DFT results

RPBE//rev-vdW-DF2 run on Al(CH2CHCH2)(C2H5)2 adsorbate on NiAl(100), Al-terminated (remark: the same calculation in rev-vdW-DF2 missed its lab check; some starts fell apart, so it may be short-lived) finished: adsorption energy (negative values indicate binding) = -1.22 eV, formation energy, ΔE_form, using solid Al, CH4 gas and H2 gas as references = 5.73 eV
rev-vdW-DF2 run on SiH3CH3(ads) on Si-terminated t-MoSi2(112) (I precoverage = 5.6 nm⁻²), in-plane cell area 1.24 nm² (remark: this method missed its lab check on clean surfaces; the surface itself rearranges; the search may have missed a lower arrangement of the layer) finished: adsorption energy (negative values indicate binding) = -0.28 eV, adsorption energy relative to that on the clean surface (positive = destabilized) = 0.03 eV
HSE06-D3//r2SCAN+rVV10 run on O2 on Ge(111) terminated by one Cl atom per surface Ge atom, adsorbed as the whole molecule, 0.80 per square nanometre (remark: not checked against measurements) finished: E_ads (negative for stable adsorption) = -0.07 eV
RPBE-D3//r2SCAN+rVV10 run on MoCl5 on bare beta-Si3N4(0001), adsorbed as the whole molecule, 0.67 per square nanometre (remark: not checked against measurements; partly dissociated, with a bond stretched by over 18%; the gap nearly closes, so it's sensitive to the cell and method; the surface is metastable, as it has a lower form; at best metastable, as a reacted form is lower in r2SCAN+rVV10) finished: E_ads (negative for stable adsorption) = -2.58 eV
r2SCAN+rVV10//rev-vdW-DF2 run on H2O2* on hfac-precovered Rh(111) (1.3 hfac/nm²), 1.57 nm² cell, hfac: hexafluoroacetylacetonate (remark: the same calculation in rev-vdW-DF2 missed its lab check on clean surfaces; an adsorbed state may be short-lived; the slab's lower magnetic state isn't used) finished: adsorption energy (negative values indicate binding) = -1.20 eV
rev-vdW-DF2//r2SCAN+rVV10 run on CoCp2 adsorbed on hydroxylated bixbyite In2O3(111), with 3.4 bridging OH per nm², coverage 0.56 per nm², intact (remark: not checked against measurements; the gap nearly closes, so it's sensitive to the cell and method) finished: E_ads (negative for stable adsorption) = -1.17 eV
r2SCAN+rVV10//rev-vdW-DF2 run on O2 on Ru(10-15) with 0.6 p-cymene nm⁻² preadsorbed, 1.69 nm² cell, cymene: p-cymene (remark: the same calculation in rev-vdW-DF2 missed its lab check on clean surfaces; an adsorbed state may be short-lived; it may split as it lands; the search may have missed a lower arrangement of the layer) finished: adsorption energy (negative values indicate binding) = -2.96 eV
rev-vdW-DF2 run on Ir(EtCp)(CO)2 adsorbed on Ir(111) precovered with 5.6 NH per nm², in-plane cell area 1.61 nm² (remark: this method missed its lab check on clean surfaces; the layer rearranges into a higher form than its reference, and a lower one may exist; an adsorbate's ring lies on the surface, and has nearly left its metal; the layer has a lower arrangement that the search missed; the search may have missed a lower arrangement of the layer) finished: adsorption energy (negative values indicate binding) = -2.64 eV, adsorption energy relative to that on the clean surface (positive = destabilized) = 0.99 eV
r2SCAN+rVV10 run on EtOH adsorbed on bare anatase TiO2(001), adsorbed as the whole molecule, 0.78 per square nanometre (remark: the real surface's reconstruction is left out; the surface is metastable, as it has a lower form; at best metastable, as a reacted form is lower in r2SCAN+rVV10; a bond of the surface opens) finished: E_ads (negative for stable adsorption) = -1.19 eV
RPBE//rev-vdW-DF2 run on Al(CH3CH(CH2)CH3)3 adsorbed on Al-terminated θ-CuAl2(001) precovered with 2.7 (Cp) per nm², in-plane cell area 1.83 nm² (remark: the same calculation in rev-vdW-DF2 missed its lab check on clean surfaces) finished: adsorption energy (negative values indicate binding) = 0.55 eV
rev-vdW-DF2 run on SiH3Cl* on Si-terminated IrSi(011) (b < a < c) at a preadsorbed Ir coverage of 19.1 nm⁻², in-plane cell area 1.57 nm² (remark: this method missed its lab check on clean surfaces; it may split as it lands) finished: adsorption energy (negative values indicate binding) = -0.65 eV
rev-vdW-DF2 run on TaCl5 adsorbed on Cl-precovered (7.2 nm⁻²) Al-terminated Al3Ta(110), in-plane cell area 1.4 nm² (remark: this method missed its lab check on clean surfaces; the surface itself rearranges; the layer rearranges into a lower form than its reference; may include a further rebuilding of the surface) finished: adsorption energy (negative values indicate binding) = -0.68 eV
ωB97M-V//r2SCAN+rVV10 run on AlEt3 adsorbed on hydroxylated β-Ga2O3(010), with 5.8 terminal OH and 5.8 bridging OH per nm², coverage 0.73 per nm², intact (remark: not checked against measurements; counts from the monomer, though the vapour can be largely dimers) finished: E_ads (negative for stable adsorption) = -1.78 eV
HSE06-D3//r2SCAN+rVV10 run on SiH(NMe2)3 adsorbed on Si0.5Ge0.5(100)-(2×1), with one Cl on each dimer atom, adsorbed as the whole molecule, 0.82 per square nanometre (remark: not checked against measurements; the gap nearly closes, so it's sensitive to the cell and method; one random arrangement of the alloy) finished: E_ads (negative for stable adsorption) = -0.54 eV
ωB97M-V//r2SCAN+rVV10 run on N2 adsorbed on CH3-terminated Si(111), with one CH3 on each top Si atom, adsorbed as the whole molecule, 0.87 per square nanometre (remark: not checked against measurements) finished: E_ads (negative for stable adsorption) = -0.09 eV
RPBE//rev-vdW-DF2 run on SiI2 adsorbed on O-precovered (5.9 nm⁻²) Si-terminated Mo3Si(110), in-plane cell area 1.35 nm² (remark: the same calculation in rev-vdW-DF2 missed its lab check on clean surfaces; the layer rearranges into a higher form than its reference, and a lower one may exist; an adsorbed state may be short-lived) finished: adsorption energy (negative values indicate binding) = -1.31 eV, adsorption energy relative to that on the clean surface (positive = destabilized) = 0.50 eV